Computed values

Crystal, Symmetry, System, Method, Result
MgZnO2, R-3m, uniaxial strain ε = -1% along [0001], MACE-MPA-0 (machine-learned potential), "energy relative to the unstrained cell 0.807 meV/atom; uniaxial stress, positive in tension -2.595 GPa"
Ga4Al2P3As3, Cm, "uniaxial [010] strain of +3%, laterally clamped", GFN1-xTB (tight binding), "energy relative to the unstrained cell 6.730 meV/atom; uniaxial stress, positive in tension 3.105 GPa"
bcc Ta, -, "(110) biaxial strain, ε = +1.5%", spline MEAM (force field), "energy relative to the unstrained cell 8.182 meV/atom; mean in-plane stress, positive in tension 4.597 GPa"
Al2CS, R3m, -0.5% uniaxial strain along [1-100], DFT-PBEsol, "energy relative to the unstrained cell 0.226 meV/atom; uniaxial stress, positive in tension -0.945 GPa"
CdCr2Se4 spinel, -, uniaxial strain ε = -1% along [111], CHGNet 0.3.0 (machine-learned potential), "energy relative to the unstrained cell 0.342 meV/atom; uniaxial stress, positive in tension -0.493 GPa"
Sn2GeSeTe2, P-3m1, "(0001) biaxial strain, ε = -0.8%", PET-OMAD-S (machine-learned potential), "energy relative to the unstrained cell 0.557 meV/atom; mean in-plane stress, positive in tension -0.412 GPa"
NaCl-type LiH, -, uniaxial strain ε = +0.8% along [111], PET-OMAD-S (machine-learned potential), "energy relative to the unstrained cell 0.136 meV/atom; uniaxial stress, positive in tension 0.754 GPa"
karrooite (MgTi2O5), Cmcm, "+1.5% biaxial strain in the (001) plane, other dimensions held", rigid-ion Morse (force field), "energy relative to the unstrained cell 6.545 meV/atom; mean in-plane stress, positive in tension 5.747 GPa"
Cs2SnI6 double perovskite, -, uniaxial strain ε = +2% along [001], PET-OMAD-S+D3(BJ) (machine-learned potential), "energy relative to the unstrained cell 0.836 meV/atom; uniaxial stress, positive in tension 0.349 GPa"
Sn2GeSi, P-4m2, uniaxial strain ε = +1% along [110], DFT-r2SCAN, "energy relative to the unstrained cell 0.601 meV/atom; uniaxial stress, positive in tension 0.754 GPa"
SnS, Pnma, "(010) biaxial strain, ε = -1.6%", SevenNet-0 (machine-learned potential), "energy relative to the unstrained cell 1.378 meV/atom; mean in-plane stress, positive in tension -0.547 GPa"
CuAu-I-type Ga2SbAs, -, "(001) biaxial strain, ε = +0.5%", RPBE+SOC, "energy relative to the unstrained cell 0.356 meV/atom; mean in-plane stress, positive in tension 0.408 GPa"
Ta2W3, Fmmm, "(010) biaxial strain, ε = +1.2%", EAM (force field), "energy relative to the unstrained cell 6.294 meV/atom; mean in-plane stress, positive in tension 4.950 GPa"
AlSb, F-43m, +1.5% biaxial strain in the (001) plane, DFT-r2SCAN, "energy relative to the unstrained cell 3.490 meV/atom; mean in-plane stress, positive in tension 1.268 GPa"
TiPBr, -, "sheet, +3% uniaxial strain in its plane, at right angles to a shortest lattice vector", PET-OMat-S (machine-learned potential), "energy relative to the unstrained cell 9.377 meV/atom; uniaxial stress, positive in tension 3.285 N/m"
Sr10Ge3Si3, F222, "+3% biaxial strain in the (100) plane, other dimensions held", DFT-PBEsol, "energy relative to the unstrained cell 13.31 meV/atom; mean in-plane stress, positive in tension 2.161 GPa"